M-phase (P21/c) HfO2 (111) film with 6 layers of metal ions and vacuum on both sides, bare, doped with 1 La for Hf and 1 interstitial H per 49 Å² cell, dopants in the second cation layer
functional: r²SCAN+rVV10
remark: not checked against measurements
dopant solution energy (H2O and hexagonal La2O3 consumed, monoclinic HfO2 formed): -0.110 eV per La
change in vacuum-level offset upon doping (face nearer the dopants minus far face): -0.29 eV